Calculations on Al5P3AsSb (space group R3m) with DFT-LDA yield a theoretical HOMO-LUMO energy gap ΔEHL of 0.094 eV.
Calculations on TiMoTaC3 (space group C2/m) with GGA-PBEsol yield an average DOS within approximately ±0.4 eV of the Fermi level of 0.385 states/eV per atom.
With r²SCAN, we obtain for Y5Ga2Sn (space group Fmmm) an average DOS within approximately ±0.4 eV of the Fermi level of 0.888 states/eV per atom.
Calculations on a sheet of NbF4 (space group I4/mmm) (1 layer) with rVV10 yield a heat of formation of -2.97 eV per atom.
Calculations on a neutral N-on-Cl antisite in CuH3NCl (space group I213) (48-atom cell) with r²SCAN yield a mean radial displacement of the defect's first coordination shell (positive outward) of -0.146 Å and a largest displacement of a host atom of 0.223 Å.
Calculations on the (100) facet of Na2CdSiSe4 (space group I-42m) (11.2 Å thick layer) with GGA-PBEsol yield an ionization potential of 5.87 eV.
Calculations on BaPbTaNbO6 (space group I4/mmm) with r²SCAN yield a theoretical bandgap energy of 0.00 eV.
With HSE, we obtain for the (010) facet of MgLu2TiO6 (space group P21/c) (5.5 Å thick layer) a theoretical bandgap energy of 4.66 eV.
With DFT-LDA, we obtain for the (100) facet of ScIrGa (space group Pnma) (6.3 Å thick layer) (remark: doubtful: it includes the strain energy of another functional's geometry) a surface formation energy of 1.90 J/m2.
Calculations on the (001) facet of TlAt (space group Fm-3m) (10.5 Å thick layer) with GGA-PBEsol yield a theoretical direct band gap of 1.623 eV.
With r²SCAN, we obtain for a neutral Zn_Cd center (site 1 of 3) in Cd3Zn2S4Te (space group Imm2) (30-atom cell, chemical potentials of the pure elements) a formation enthalpy of -0.18 eV.
Calculations on Li5ReN4 (space group Pmmn) with r²SCAN yield a theoretical direct band gap of 3.216 eV.